Simulation summary

r2SCAN meta-GGA predicts that Hf14Ru20Ga11 (space group I4/m) has a theoretical VBM–CBM gap of 0.00 eV.
r2SCAN+U+rVV10 predicts that F14 Li1 O1 Sb1 V2 (space group Cc) has a theoretical VBM–CBM gap of 1.52 eV.
HSE06 hybrid DFT gives Ca4 Ir1 O6 (space group R-3c) a theoretical VBM–CBM gap of 1.31 eV.
HSE06 hybrid DFT predicts that Cu1 Ga2 O6 P1 (space group C2) has a theoretical VBM–CBM gap of 3.34 eV.
HSE06 hybrid DFT gives CaGe2O5 (space group P-1) a theoretical VBM–CBM gap of 4.61 eV.
r2SCAN meta-GGA predicts that HfTaC2 (space group I41/amd) has a theoretical VBM–CBM gap of 0.00 eV.
r2SCANh predicts that Cu16 Ge7 Ru1 S32 Zn8 (space group P-4) has a theoretical VBM–CBM gap of 1.38 eV.
HSE06 hybrid DFT predicts that B2 Mg1 O5 Sr1 (space group P21/c) has a theoretical VBM–CBM gap of 7.22 eV.